Cu2AuF6 (P-1); r²SCAN; ΔE_f: -1.44 eV atom⁻¹
Y4CPS2 (No. 10); r²SCAN; ΔE_f: -1.82 eV atom⁻¹
lithium cadmium tin selenide Li2CdSnSe4 (No. 33); r²SCAN+rVV10; ΔE_f: -0.91 eV atom⁻¹
quadruple perovskite GdCu3Mn4O12; r²SCAN+U; ΔE_f: -1.85 eV atom⁻¹
ordered Rb1.5Na0.5Se (No. 72); r²SCAN+rVV10; ΔE_f: -1.25 eV atom⁻¹
LaIrPt (Imma); r²SCAN; ΔE_f: -0.96 eV atom⁻¹
intermetallic Y2ZnGa (No. 123); r²SCAN; ΔE_f: -0.54 eV atom⁻¹
paramontroseite vanadium dioxide; r²SCAN+U; ΔE_f: -2.41 eV atom⁻¹; vs experiment: VO2 (P21/c): formation enthalpy = -717.6 kJ/mol (298.15 K)
yttrium nickel gold carbide Y2NiAuC (No. 123); r²SCAN; ΔE_f: -0.62 eV atom⁻¹
lithium scandium indium chloride LiScIn2Cl6 (No. 225); r²SCAN+rVV10; ΔE_f: -1.84 eV atom⁻¹
intermetallic SrZn6Al4 (No. 187); r²SCAN; ΔE_f: -0.08 eV atom⁻¹
intermetallic Ta2Mn (No. 139); r²SCAN; ΔE_f: -0.07 eV atom⁻¹
barium mercury palladium oxide Ba2Hg3Pd7O14 (No. 12); r²SCAN; ΔE_f: -0.98 eV atom⁻¹
LaCu3Se3 (R-3); r²SCAN; ΔE_f: -0.91 eV atom⁻¹
intermetallic VFe5Rh6 (No. 10); r²SCAN; ΔE_f: -0.24 eV atom⁻¹
CaAg2GeBr6 (No. 15); r²SCAN+rVV10; ΔE_f: -1.00 eV atom⁻¹